{"formula": "1T-titanium(IV) sulfide", "case": "As substituting for Ti (As_Ti), 1 in 9", "xc": "HSE06+D3(BJ)", "calculated widest gap near the Fermi level [eV]": 0.673, "calculated gap between filled and empty levels [eV]": 0.000, "lab value": "undoped TiS2 (C6, P-3m1): optical gap 0.7 eV (298 K, Ti1+xS2, x near 0)"}
{"formula": "CdBe₂S₃", "sg": "Cc", "xc": "PET-OMAD-S (machine-learned potential)", "formation energy [eV/atom]": -0.91}
{"formula": "1T-TiTe2", "sg": "P-3m1", "case": "Sn substituting for Te, 1 in 18", "xc": "PET-OMat-S (machine-learned potential)", "remark": "doubtful: it includes the strain energy of another functional's geometry", "substitution energy [eV]": 1.57}
{"formula": "Sc2NiIn", "sg": "P4/mmm", "case": "neutral Sc interstitial, 32-atom cell", "xc": "DFT-PBEsol", "density of states within about 0.4 eV of the Fermi level [states/eV per atom]": 0.701}